First-principles data

When lithium strontium uranium telluride (Li2Sr2UTe5) (#12) is calculated with r2SCAN+rVV10, the sizes of spin moments (with spin-orbit coupling, U) is 2.06 μB.

When Sc3AsTe (P21/m) is calculated with r2SCAN, the sizes of spin moments (with spin-orbit coupling, Sc) is 0.17 μB.

When scandium chromium hafnium sulfide (Sc2CrHfS6) (#146) is calculated with r2SCAN, the sizes of spin moments (with spin-orbit coupling, Cr) is 3.30 μB.

We ran r2SCAN on francium mercury fluoride (Fr2HgF5) (#123) and found that its sizes of spin moments (with spin-orbit coupling, Hg) is 0.34 μB.